Compound & Space group & Theory & Formation energy [eV per atom] \\
\hline
LiCdGe & P-6m2 & r2SCAN meta-GGA & -0.21 \\
Ti5SiAs2 & Cmcm & r2SCAN meta-GGA & -0.92 \\
CsMnO2 & C2/c & r2SCAN+U & -1.86 \\
GdB6 (gadolinium hexaboride) & Pm-3m & r2SCAN meta-GGA & -0.49 \\
B11C58N11 & Pm & r2SCAN+rVV10 & -0.36 \\
Na6PdI8 & Fm-3m & r2SCAN+rVV10 & -1.18 \\
defect pyrochlore CsTaTeO6 & Imma & r2SCAN meta-GGA & -2.17 \\
alpha-bismuth monobromide & C2/m & r2SCAN+rVV10 & -0.53 \\
Mg2Ru4IrSi3 & R-3m & r2SCAN meta-GGA & -0.55 \\
CsBi2O3I & R3m & r2SCAN+rVV10 & -1.37 \\
GdRhF6 & R-3 & r2SCAN meta-GGA & -3.03 \\
BaNbS3 & Pma2 & r2SCAN meta-GGA & -1.66 \\
UIr2AlSi & P4/nmm & r2SCAN meta-GGA & -0.93 \\
Li3Sc2Zr2S8 & P-3m1 & r2SCAN meta-GGA & -1.91 \\
YbAuBi & P6_3mc & r2SCAN meta-GGA & -0.74 \\
BaNi2Pb & P4mm & r2SCAN meta-GGA & -0.16 \\
K2CdSnTe4 & I-42m & r2SCAN+rVV10 & -0.79 \\
LuSbO4 & P2/c & r2SCAN+rVV10 & -2.65 \\
MgZn2N2 & P-3m1 & r2SCAN+rVV10 & -0.37 \\
Hf6Co16Ge7 & Fm-3m & r2SCAN meta-GGA & -0.39 \\
Ni6B & Ccce & r2SCAN meta-GGA & -0.04 \\
NbMoNi6 & Pmm2 & r2SCAN meta-GGA & -0.17 \\
SiOBr2 & P-4 & r2SCAN meta-GGA & -1.67 \\
Sr2CrWO6 double perovskite & I4/m & r2SCAN+U+rVV10 & -2.75 \\
KBaBiCl6 & P-31c & r2SCAN+rVV10 & -2.00 \\
Na3AlP2 & Ibam & r2SCAN+rVV10 & -0.64 \\
LaCoAlCmO6 & R3 & r2SCAN+U & -3.05 \\
WMo2BC & Cmcm & r2SCAN meta-GGA & -0.23 \\
NaPd2H2 & R-3m & r2SCAN meta-GGA & -0.16 \\
Ba3PCl3 & Pm-3m & r2SCAN+rVV10 & -2.38 \\
ScTiNiB6 & Pmma & r2SCAN meta-GGA & -0.75 \\
YHf4Ga4As & Pmmn & r2SCAN meta-GGA & -0.81 \\